First-principles data

DFT-LDA run on WS2 (tungsten sulfide) (P63/mmc), biaxial ε∥ = -2.4%, (0001) plane finished: total energy per atom referenced to zero strain = 20.02 meV atom⁻¹, average in-plane stress (tensile positive) = -8.153 GPa
GFN1-xTB (tight binding) run on NbMoS4 (niobium molybdenum sulfide) (P-6m2) finished: cell volume per atom = 17.0 Å3/atom
MACE-MPA-0 (machine-learned potential) run on TlAsGe2N4 (I-4) finished: formation energy = 0.40 eV per atom
optB88-vdW run on delta′-NbN (P63/mmc), +2% uniaxial strain parallel to [0001] (remark: without LO-TO splitting) finished: highest-frequency Γ mode without LO–TO splitting = 626 cm-1